DFT results

Task: estimate the HSE06-D3(BJ) result for the band of the Si-O stretch of OH bonded to Hf and Si (one mode per cell) at the reacting site after the step (O)2HfCl2* + H2O → (O)2HfCl(OH)* + HCl (earlier: HfCl4 binds at O-H and loses Cl as HCl, then the grafted group loses Cl as HCl to another O-H) on amorphous SiO2 with 4.1 OH per nm² (1.5 nm² cell) (remark: such values missed their lab check in r2SCAN+rVV10; one small patch, and a learned potential made the glass; the product may have lower forms).
Answer: ν̃_harm 832 1/cm